First-principles data

1. CuI(g) + HN(CH₃)₂(g) → Cu(N(CH₃)₂)(g) + HI(g): ωB97X-D3(BJ) R_Cu–I (reacting bond in reactant 1) 2.37 Å, Mayer bond order (MBO) of the reactive Cu–I bond in the first reactant 1.04, first reactant's Hirshfeld charge on copper 0.36 e, reacting H-N bond distance in reactant 2 1.01 Å, second-reactant Mayer bond order for the H–N bond that undergoes reaction 0.98